First-principles data

We ran GLLB-SC on 2H-SnS<sub>2</sub> (+0.8% biaxial strain in the (0001) plane) and found that its conduction-band effective mass is 0.42 m0.
We ran GGA-PBEsol on ordered In<sub>0.25</sub>Al<sub>0.75</sub>P<sub>0.5</sub>As<sub>0.5</sub> [Pmm2, #25] (+1.5% biaxial strain in the (010) plane) (remark: doubtful) and found that its average ε<sub>∞</sub> is 9.882.
We ran LDA on ordered Sn<sub>0.25</sub>Ge<sub>0.75</sub>Se<sub>0.625</sub>Te<sub>0.375</sub> [Pm, #6] (remark: doubtful) and found that its conduction-band effective mass is 0.28 m0.
When Rb<sub>3</sub>Cl<sub>2</sub>Br [P-6m2, #187] is calculated with GGA-PBE, the B<sub>0</sub> is 13 GPa.